{"formula": "NaLuF4 (sodium lutetium fluoride)", "sg": "P1", "case": "metal: Na", "xc": "r2SCAN meta-GGA", "onset voltage of reduction relative to sodium [V]": 0.00, "Na capacity of the first reduction step [mAh/g]": 0, "oxidative stability limit versus sodium [V]": 6.15, "Q_ox (first step, Na extraction) [mAh/g]": 98}